{"compound": "otherwise hydrogen-covered silicon (110) face", "system": "band of the bend of SiH bonded to three Si (6 modes per cell) beside the reacting site before the step SiHCl3(g) → SiHCl2* + Cl* (at two bonded surface atoms (bare Si and bare Si)), lateral cell size 1.3 nm²", "method": "PBEsol", "remark": "not checked against measurements; rough, from few k-points", "in-plane IR intensity per cell (x + y) [km/mol]": 1600}